Task: estimate the DFT (LDA) result for ordered PtSSe0.5Te0.5 in P3m1 (remark: doubtful: it includes the strain energy of another functional's geometry).
Answer: formation energy 0.04 eV atom⁻¹

Q: What does PBE+D3(BJ) give for Ti2ZrS5Se in P3m1?
A: The formation energy is -1.44 eV atom⁻¹.